DFT results

In2AlPAs2 in P3m1, at 3 GPa by mTASK -> directionally averaged hole effective mass (harmonic mean) 0.244 m0
NaCaSbCl6 in P312 by HSE06 hybrid DFT (remark: doubtful) -> directionally averaged hole effective mass (harmonic mean) 1.757 m0
Mg3Al2SiO8 in Cm, -0.5% biaxial strain parallel to (010) by HLE16 (remark: doubtful) -> directionally averaged hole effective mass (harmonic mean) 3.596 m0
NaGaCl3Br in Cc by r2SCAN meta-GGA -> directionally averaged hole effective mass (harmonic mean) 1.922 m0, relative energy E_rel (reference: P1 ordering) -1.753 meV per atom
ordered W0.5Mo0.5AsBr in P3m1, +2% (0001) biaxial strain, out-of-plane dimension fixed by r2SCAN+D3(BJ) (remark: doubtful) -> directionally averaged hole effective mass (harmonic mean) 5.290 m0
SrCa5Se6 in C2/m by r2SCAN meta-GGA -> directionally averaged hole effective mass (harmonic mean) 0.435 m0
Bi2Si3O9 in P6_3/m, at 2 gigapascals by DFT (PBEsol) -> directionally averaged hole effective mass (harmonic mean) 1.661 m0
SrHfSb2O8 in P-3, at the lattice parameters of SrHfP2O8 by DFT (PBEsol) (remark: doubtful) -> directionally averaged hole effective mass (harmonic mean) 2.005 m0
C6HF2N3O6 in C2 by r2SCAN+rVV10 -> directionally averaged hole effective mass (harmonic mean) 3.413 m0
PbCd3S4 in Pm by DFT-LDA (remark: doubtful) -> directionally averaged hole effective mass (harmonic mean) 0.893 m0
C6H6N2O4S in Cc by GLLB-SC (remark: doubtful) -> directionally averaged hole effective mass (harmonic mean) 3.232 m0
Sr4As2ClBr in P-1 by DFT (PBEsol) -> directionally averaged hole effective mass (harmonic mean) 0.266 m0, total energy minus that of the P2/m configuration in which 46% of pairs are unlike 28.18 meV per atom
C8H12S4 in P-1 by DFT-LDA (remark: doubtful) -> directionally averaged hole effective mass (harmonic mean) 2.045 m0
ordered GaSe0.75S0.25 in Cm, +0.75% shear, axes [010] and [100] by PBEsol+D3(BJ) -> directionally averaged hole effective mass (harmonic mean) 0.292 m0
K3AsP2 in C2/c by LMBJ (remark: doubtful) -> directionally averaged hole effective mass (harmonic mean) 3.138 m0
K2Ba2SbBi in P4mm by DFT-LDA (remark: doubtful) -> directionally averaged hole effective mass (harmonic mean) 0.815 m0
BaCa2GaO4F in I4/mcm by DFT (PBEsol) (remark: doubtful) -> directionally averaged hole effective mass (harmonic mean) 2.229 m0
C2H5O3Re in P21/c, at 6 GPa by rVV10 (remark: doubtful) -> directionally averaged hole effective mass (harmonic mean) 2.682 m0
CsCl-type CsBr in Pm-3m, -0.8% biaxial strain in the (110) plane by DFT-LDA -> directionally averaged hole effective mass (harmonic mean) 0.875 m0, strain energy E_s 0.613 meV per atom, mean biaxial stress (tension positive) -0.356 GPa
MgLiCuGeSTe3 in P1 by DFT (PBEsol) -> directionally averaged hole effective mass (harmonic mean) 0.420 m0, median energy of optical transitions 3.464 eV
MgNa2SnTe4 in I-4 by MGGAC -> directionally averaged hole effective mass (harmonic mean) 0.648 m0
C8H8O2Se2 in P-1, at the lattice parameters of C8H8O2S2 by r2SCAN+D3(BJ) (remark: doubtful) -> directionally averaged hole effective mass (harmonic mean) 3.084 m0
ramsdellite titanium dioxide by DFT (PBEsol) -> directionally averaged hole effective mass (harmonic mean) 1.801 m0 [experimental value: TiO2 (anatase, I41/amd): hole mass = 0.8 m_e]
C4H5N3O5 in P-1, at 2 gigapascals by DFT-LDA (remark: doubtful) -> directionally averaged hole effective mass (harmonic mean) 3.056 m0